First-principles data

A defect pair of Si replacing Hf and N replacing O in monoclinic HfO2 [P2_1/c, no. 14] (charge 0, spin 1/2, on the O site with 4 Hf at a mean 2.20 Å, about C1 symmetry, nucleus: Hf with 6 O at 2.01 to 2.30 Å and 1 N at 2.38 Å, 2.38 Å from the atom with the most spin) was studied in HSE06 hybrid DFT (remark: this charge is never the stable one; the isotropic part lacks core polarization), where its isotropic hyperfine coupling constant of ¹⁷⁷Hf equals -3.90 MHz and its b(¹⁷⁷Hf) in A∥ = a + 2b equals 1.02 MHz.